LDA gives Sb2Te2S in R3m a bulk modulus of 49 GPa.
SevenNet-0 (machine-learned potential) predicts that O6 Pb2 Ru1 Zr1 in No. 12 has a bulk modulus of 162 GPa.
PET-OMat-S (machine-learned potential) predicts that La2 Pd1 Zn1 in No. 123 has a bulk modulus of 52 GPa.
PBE predicts that As2 Hf1 S6 Tl2 in No. 147 has a bulk modulus of 27 GPa.
In the lab, LaAl2 (Fd-3m) shows a bulk modulus of 69 GPa. PBEsol gives cubic Laves phase lanthanum dialuminide a bulk modulus of 72 GPa.
PBEsol predicts that N3 Sc2 Y1 in No. 164 has a bulk modulus of 192 GPa.
In experiments on Sn3N4 (γ, spinel, Fd-3m), the bulk modulus is 149 GPa (equation of state). MACE-MPA-0 (machine-learned potential) predicts that beta-tin nitride in No. 176 has a bulk modulus of 128 GPa.
MACE-MPA-0 (machine-learned potential) gives Hf2 K1 O6 Sc1 in No. 12 a bulk modulus of 93 GPa.